DFT results

Crystal	Symmetry	Functional	Result
AgSb2Se4	C2/m	r2SCAN+rVV10	intraband plasma frequency 2.84 eV; rms Fermi velocity ⟨v_F²⟩^(1/2) 4.74 ×10⁵ m/s; figure of merit ρ0λ 31.0 ×10⁻¹⁶ Ω m²; ωp,min 2.16 eV; largest principal value of ωp 3.21 eV; resistivity–mean free path product along the best axis 25.3 ×10⁻¹⁶ Ω m²
ThCo2Sn2	P4/nmm	r2SCAN meta-GGA	intraband plasma frequency 2.01 eV; rms Fermi velocity ⟨v_F²⟩^(1/2) 2.37 ×10⁵ m/s; figure of merit ρ0λ 31.7 ×10⁻¹⁶ Ω m²; ωp,min 1.82 eV; largest principal value of ωp 2.11 eV; resistivity–mean free path product along the best axis 30.5 ×10⁻¹⁶ Ω m²
La₃Au₈Ga₃ intermetallic	C2/m	r2SCAN meta-GGA	intraband plasma frequency 3.42 eV; rms Fermi velocity ⟨v_F²⟩^(1/2) 4.58 ×10⁵ m/s; figure of merit ρ0λ 20.8 ×10⁻¹⁶ Ω m²; ωp,min 2.69 eV; largest principal value of ωp 4.17 eV; resistivity–mean free path product along the best axis 14.3 ×10⁻¹⁶ Ω m²
PuCsSeF₂	Cmcm	r2SCAN+rVV10	intraband plasma frequency 0.31 eV; rms Fermi velocity ⟨v_F²⟩^(1/2) 2.44 ×10⁵ m/s; ωp,min 0.01 eV; largest principal value of ωp 0.40 eV; resistivity–mean free path product along the best axis 789 ×10⁻¹⁶ Ω m²; current spin polarisation P 100 %
Y2TaRu5Si2	P4/mbm	r2SCAN meta-GGA	intraband plasma frequency 2.51 eV; rms Fermi velocity ⟨v_F²⟩^(1/2) 3.54 ×10⁵ m/s; figure of merit ρ0λ 30.2 ×10⁻¹⁶ Ω m²; ωp,min 2.30 eV; largest principal value of ωp 2.89 eV; resistivity–mean free path product along the best axis 21.3 ×10⁻¹⁶ Ω m²
Au₅InSi (gold indium silicide)	P4/mmm	r2SCAN meta-GGA	intraband plasma frequency 7.25 eV; rms Fermi velocity ⟨v_F²⟩^(1/2) 11.2 ×10⁵ m/s; figure of merit ρ0λ 10.8 ×10⁻¹⁶ Ω m²; ωp,min 6.89 eV; largest principal value of ωp 7.43 eV; resistivity–mean free path product along the best axis 10.3 ×10⁻¹⁶ Ω m²
Ir₂HfAl intermetallic	P4/mmm	r2SCAN meta-GGA	intraband plasma frequency 6.24 eV; rms Fermi velocity ⟨v_F²⟩^(1/2) 8.26 ×10⁵ m/s; figure of merit ρ0λ 11.2 ×10⁻¹⁶ Ω m²; ωp,min 5.76 eV; largest principal value of ωp 7.10 eV; resistivity–mean free path product along the best axis 8.72 ×10⁻¹⁶ Ω m²
RuTa₃S₆ (ruthenium tantalum sulfide)	P6₃22	r2SCAN meta-GGA	intraband plasma frequency 1.89 eV; rms Fermi velocity ⟨v_F²⟩^(1/2) 2.53 ×10⁵ m/s; figure of merit ρ0λ 37.3 ×10⁻¹⁶ Ω m²; ωp,min 1.44 eV; largest principal value of ωp 2.57 eV; resistivity–mean free path product along the best axis 23.1 ×10⁻¹⁶ Ω m²
TaNb₂Si₆ (tantalum niobium silicide)	C222	r2SCAN meta-GGA	intraband plasma frequency 3.52 eV; rms Fermi velocity ⟨v_F²⟩^(1/2) 4.65 ×10⁵ m/s; figure of merit ρ0λ 20.0 ×10⁻¹⁶ Ω m²; ωp,min 3.12 eV; largest principal value of ωp 4.08 eV; resistivity–mean free path product along the best axis 19.3 ×10⁻¹⁶ Ω m²
Pd₂TiTe₆ (palladium titanium telluride)	C2/m	r2SCAN+rVV10	intraband plasma frequency 2.49 eV; rms Fermi velocity ⟨v_F²⟩^(1/2) 3.29 ×10⁵ m/s; figure of merit ρ0λ 28.6 ×10⁻¹⁶ Ω m²; ωp,min 2.10 eV; largest principal value of ωp 2.88 eV; resistivity–mean free path product along the best axis 24.1 ×10⁻¹⁶ Ω m²
La₅Rh₂Au₅ intermetallic	C2/m	r2SCAN meta-GGA	intraband plasma frequency 2.92 eV; rms Fermi velocity ⟨v_F²⟩^(1/2) 3.84 ×10⁵ m/s; figure of merit ρ0λ 23.9 ×10⁻¹⁶ Ω m²; ωp,min 2.38 eV; largest principal value of ωp 3.40 eV; resistivity–mean free path product along the best axis 18.1 ×10⁻¹⁶ Ω m²
Ca3Ni2Sn4	C2/m	r2SCAN meta-GGA	intraband plasma frequency 3.26 eV; rms Fermi velocity ⟨v_F²⟩^(1/2) 4.44 ×10⁵ m/s; figure of merit ρ0λ 22.8 ×10⁻¹⁶ Ω m²; ωp,min 1.94 eV; largest principal value of ωp 3.95 eV; resistivity–mean free path product along the best axis 14.6 ×10⁻¹⁶ Ω m²
LaRhSi2	R-3m	r2SCAN meta-GGA	intraband plasma frequency 3.78 eV; rms Fermi velocity ⟨v_F²⟩^(1/2) 5.13 ×10⁵ m/s; figure of merit ρ0λ 19.2 ×10⁻¹⁶ Ω m²; ωp,min 2.79 eV; largest principal value of ωp 4.18 eV; resistivity–mean free path product along the best axis 16.2 ×10⁻¹⁶ Ω m²
Cu₃Ag₄ intermetallic	I4/mmm	r2SCAN meta-GGA	intraband plasma frequency 8.22 eV; rms Fermi velocity ⟨v_F²⟩^(1/2) 11.9 ×10⁵ m/s; figure of merit ρ0λ 8.93 ×10⁻¹⁶ Ω m²; ωp,min 8.20 eV; largest principal value of ωp 8.27 eV; resistivity–mean free path product along the best axis 8.69 ×10⁻¹⁶ Ω m²
Ta₂CrFe intermetallic	Cmcm	r2SCAN meta-GGA	intraband plasma frequency 2.63 eV; rms Fermi velocity ⟨v_F²⟩^(1/2) 2.13 ×10⁵ m/s; figure of merit ρ0λ 16.7 ×10⁻¹⁶ Ω m²; ωp,min 2.39 eV; largest principal value of ωp 2.78 eV; resistivity–mean free path product along the best axis 14.8 ×10⁻¹⁶ Ω m²
ScRu3Ga2	Cmmm	r2SCAN meta-GGA	intraband plasma frequency 4.47 eV; rms Fermi velocity ⟨v_F²⟩^(1/2) 3.98 ×10⁵ m/s; figure of merit ρ0λ 11.3 ×10⁻¹⁶ Ω m²; ωp,min 3.82 eV; largest principal value of ωp 5.39 eV; resistivity–mean free path product along the best axis 8.44 ×10⁻¹⁶ Ω m²
CeMgNi₄ intermetallic	F4̄3m	r2SCAN meta-GGA	intraband plasma frequency 1.31 eV; rms Fermi velocity ⟨v_F²⟩^(1/2) 1.96 ×10⁵ m/s; figure of merit ρ0λ 59.0 ×10⁻¹⁶ Ω m²
Ti₂Ni₃Pt₄ intermetallic	C2/m	r2SCAN meta-GGA	intraband plasma frequency 2.87 eV; rms Fermi velocity ⟨v_F²⟩^(1/2) 2.48 ×10⁵ m/s; figure of merit ρ0λ 16.4 ×10⁻¹⁶ Ω m²; ωp,min 2.63 eV; largest principal value of ωp 2.99 eV; resistivity–mean free path product along the best axis 13.9 ×10⁻¹⁶ Ω m²
YMgAgZn intermetallic	F4̄3m	r2SCAN meta-GGA	intraband plasma frequency 5.15 eV; rms Fermi velocity ⟨v_F²⟩^(1/2) 6.83 ×10⁵ m/s; figure of merit ρ0λ 13.4 ×10⁻¹⁶ Ω m²
Sc3Ni7B2	R-3m	r2SCAN meta-GGA	intraband plasma frequency 3.32 eV; rms Fermi velocity ⟨v_F²⟩^(1/2) 2.83 ×10⁵ m/s; figure of merit ρ0λ 13.6 ×10⁻¹⁶ Ω m²; ωp,min 3.03 eV; largest principal value of ωp 3.84 eV; resistivity–mean free path product along the best axis 10.8 ×10⁻¹⁶ Ω m²
Rh₄Al₂₁ intermetallic	Cmce	r2SCAN meta-GGA	intraband plasma frequency 2.20 eV; rms Fermi velocity ⟨v_F²⟩^(1/2) 3.81 ×10⁵ m/s; figure of merit ρ0λ 42.5 ×10⁻¹⁶ Ω m²; ωp,min 1.04 eV; largest principal value of ωp 2.65 eV; resistivity–mean free path product along the best axis 30.1 ×10⁻¹⁶ Ω m²
Sc3Zr2Sb3	P63/mcm	r2SCAN meta-GGA	intraband plasma frequency 2.92 eV; rms Fermi velocity ⟨v_F²⟩^(1/2) 3.95 ×10⁵ m/s; figure of merit ρ0λ 24.4 ×10⁻¹⁶ Ω m²; ωp,min 2.52 eV; largest principal value of ωp 3.58 eV; resistivity–mean free path product along the best axis 18.3 ×10⁻¹⁶ Ω m²
Sc₂MgCu₃ intermetallic	P3̄m1	r2SCAN meta-GGA	intraband plasma frequency 3.95 eV; rms Fermi velocity ⟨v_F²⟩^(1/2) 4.03 ×10⁵ m/s; figure of merit ρ0λ 13.9 ×10⁻¹⁶ Ω m²; ωp,min 3.92 eV; largest principal value of ωp 4.00 eV; resistivity–mean free path product along the best axis 13.8 ×10⁻¹⁶ Ω m²
SrIn3Bi3	P21/m	r2SCAN+rVV10	intraband plasma frequency 3.61 eV; rms Fermi velocity ⟨v_F²⟩^(1/2) 6.13 ×10⁵ m/s; figure of merit ρ0λ 24.9 ×10⁻¹⁶ Ω m²; ωp,min 2.14 eV; largest principal value of ωp 4.36 eV; resistivity–mean free path product along the best axis 17.5 ×10⁻¹⁶ Ω m²
La₆CoAu₂N (lanthanum cobalt gold nitride)	P2₁/c	r2SCAN meta-GGA	intraband plasma frequency 1.76 eV; rms Fermi velocity ⟨v_F²⟩^(1/2) 1.85 ×10⁵ m/s; figure of merit ρ0λ 32.1 ×10⁻¹⁶ Ω m²; ωp,min 1.63 eV; largest principal value of ωp 1.89 eV; resistivity–mean free path product along the best axis 27.3 ×10⁻¹⁶ Ω m²
ScAuAl intermetallic	P6̄2c	r2SCAN meta-GGA	intraband plasma frequency 2.95 eV; rms Fermi velocity ⟨v_F²⟩^(1/2) 3.92 ×10⁵ m/s; figure of merit ρ0λ 25.4 ×10⁻¹⁶ Ω m²; ωp,min 2.01 eV; largest principal value of ωp 4.24 eV; resistivity–mean free path product along the best axis 13.8 ×10⁻¹⁶ Ω m²
RhAgZn₂ intermetallic	P4/mmm	r2SCAN meta-GGA	intraband plasma frequency 6.63 eV; rms Fermi velocity ⟨v_F²⟩^(1/2) 9.78 ×10⁵ m/s; figure of merit ρ0λ 11.2 ×10⁻¹⁶ Ω m²; ωp,min 6.18 eV; largest principal value of ωp 7.45 eV; resistivity–mean free path product along the best axis 8.74 ×10⁻¹⁶ Ω m²
Zr2Nb4In3C3	C2/c	r2SCAN meta-GGA	intraband plasma frequency 2.83 eV; rms Fermi velocity ⟨v_F²⟩^(1/2) 3.85 ×10⁵ m/s; figure of merit ρ0λ 26.2 ×10⁻¹⁶ Ω m²; ωp,min 1.93 eV; largest principal value of ωp 3.21 eV; resistivity–mean free path product along the best axis 21.2 ×10⁻¹⁶ Ω m²
Zr3Au2Al	Fd-3m	r2SCAN meta-GGA	intraband plasma frequency 1.84 eV; rms Fermi velocity ⟨v_F²⟩^(1/2) 1.96 ×10⁵ m/s; figure of merit ρ0λ 30.5 ×10⁻¹⁶ Ω m²
Zr2Ta4Ga3C3	C2/c	r2SCAN meta-GGA	intraband plasma frequency 2.94 eV; rms Fermi velocity ⟨v_F²⟩^(1/2) 4.20 ×10⁵ m/s; figure of merit ρ0λ 25.6 ×10⁻¹⁶ Ω m²; ωp,min 2.07 eV; largest principal value of ωp 3.39 eV; resistivity–mean free path product along the best axis 20.4 ×10⁻¹⁶ Ω m²
Y₆BiAs₄ (yttrium bismuth arsenide)	Cmcm	r2SCAN+rVV10	intraband plasma frequency 2.03 eV; rms Fermi velocity ⟨v_F²⟩^(1/2) 3.58 ×10⁵ m/s; figure of merit ρ0λ 46.4 ×10⁻¹⁶ Ω m²; ωp,min 1.18 eV; largest principal value of ωp 2.43 eV; resistivity–mean free path product along the best axis 33.4 ×10⁻¹⁶ Ω m²
Ba₃Ce₂UN₆ (barium cerium uranium nitride)	C2/m	r2SCAN meta-GGA	intraband plasma frequency 1.97 eV; rms Fermi velocity ⟨v_F²⟩^(1/2) 2.65 ×10⁵ m/s; figure of merit ρ0λ 38.9 ×10⁻¹⁶ Ω m²; ωp,min 1.35 eV; largest principal value of ωp 2.35 eV; resistivity–mean free path product along the best axis 29.0 ×10⁻¹⁶ Ω m²